harmonic transition-state theory on optB88-vdW//rev-vdW-DF2 run on reaction MoH2Cp2* → MoH2(Cp)* + (Cp)* on Si-terminated tetragonal MoSi2(112) precovered with 3.0 (Cp) per nm², lateral cell area: 1.65 nm² (remark: the same calculation in rev-vdW-DF2 missed its lab check on clean surfaces' barriers; the saddle has no imaginary mode on a rigid slab; the search may have missed a lower arrangement of the layer; a lower path may have been missed; DFT didn't follow the whole path; may be too fast, as any rise to the separated fragments isn't counted) finished: log10 of the forward rate constant in s⁻¹ (200 °C) = -5.2, log10 of the forward rate constant in s⁻¹ (300 °C) = -1.8, log10 of the forward rate constant in s⁻¹ (400 °C) = 0.5, log10 of the reaction probability per collision from the gas (300 °C, if the layer doesn't block it) = -10.2
harmonic transition-state theory on r2SCAN+rVV10//rev-vdW-DF2 run on reaction Ni(CH3N(CH3)CH2CHN(CH3)CH3)* → Ni* + CH3N(CH3)CH2CHN(CH3)CH3* on Ni/Si-terminated NiSi(010) (axes b < a < c) (remark: the same calculation in rev-vdW-DF2 missed its lab check on barriers) finished: log10 of the forward rate constant in s⁻¹ (200 °C) = 4.1, log10 of the forward rate constant in s⁻¹ (300 °C) = 5.9, log10 of the forward rate constant in s⁻¹ (400 °C) = 7.2, log10 of the backward rate constant in s⁻¹ (300 °C, per site at unit coverages) = 5.9
harmonic transition-state theory on rev-vdW-DF2 run on Rh(cyclohexa-1,3-diene)_ads + O_ads → Rh(cyclo[CH2CHCHCHCHCH])_ads + OH_ads on the (100) facet of rhodium, chd: 1,3-cyclohexadiene (remark: this method missed its lab check on barriers; a lower path, on which other bonds change too, may exist) finished: log10 of the forward rate constant in s⁻¹ (200 °C, per site at unit coverages) = 3.3, log10 of the forward rate constant in s⁻¹ (300 °C, per site at unit coverages) = 4.9, log10 of the forward rate constant in s⁻¹ (400 °C, per site at unit coverages) = 6.1
harmonic transition-state theory on optB88-vdW//rev-vdW-DF2 run on loss of one H atom from adsorbed CHCHO to the Ir(100) surface, leaving CHCO* and H* (remark: the same calculation in rev-vdW-DF2 missed its lab check on barriers; the saddle has no imaginary mode on a rigid slab; the saddle is mainly another motion than the bond's breaking) finished: log10 of the forward rate constant in s⁻¹ (200 °C) = 7.0, log10 of the forward rate constant in s⁻¹ (300 °C) = 8.1, log10 of the forward rate constant in s⁻¹ (400 °C) = 8.8, log10 of the backward rate constant in s⁻¹ (300 °C, per site at unit coverages) = 4.5